Calculated properties

| crystal | case | functional | remark | lowest principal static dielectric constant | intermediate principal component of the diagonalized static dielectric tensor | largest principal static dielectric constant |
|---|---|---|---|---|---|---|
| TiO₂:V (anatase, 4 V in place of Ti plus 1 vacant Ti site per 12 f.u.) | lowest arrangement found, stress-free, space group P1, the ideal anatase cell's axes a ≤ b, single domain at 0 K and fixed strain | LDA | the same calculation in r2SCAN+rVV10 missed its lab check; the cell is polar, so this may be a frozen ferroelectric's response | 24.1 | 43.1 | 60.6 |